diamond cubic Si in Fd$\bar{3}$m, No. 227, oxygen-zinc pair (O$_{i}$–Zn$_{Si}$), charge -1, spin 1/2, about Cs symmetry, nucleus: Si with 4 Si at 2.35 to 2.36 Å, 7.27 Å from the atom with the most spin | HSE06 hybrid DFT (remark: the isotropic part lacks core polarization) | ²⁹Si HFC A$_{xx}$ (principal value of smallest magnitude) -30.0 MHz | ²⁹Si hyperfine parameter A$_{2}$ (principal values ordered by magnitude) -31.4 MHz | ²⁹Si HF tensor principal value A$_{ii}$ (largest in magnitude) -41.7 MHz
4H-SiC in P63mc, O on C's site next to a vacancy of Si, 4H polytype, charge +1, spin 3/2, on the hexagonal site of C and the quasi-cubic site of Si, about Cs symmetry, nucleus: Si with 4 C at 1.85 to 1.89 Å, 1.85 Å from the atom with the most spin, mean of 4 alike | HSE06 hybrid DFT (remark: a state with opposed spins is lower; not HSE06's ground state; the isotropic part lacks core polarization) | ²⁹Si HFC A$_{xx}$ (principal value of smallest magnitude) 10.2 MHz | ²⁹Si hyperfine parameter A$_{2}$ (principal values ordered by magnitude) 10.7 MHz | ²⁹Si HF tensor principal value A$_{ii}$ (largest in magnitude) 11.2 MHz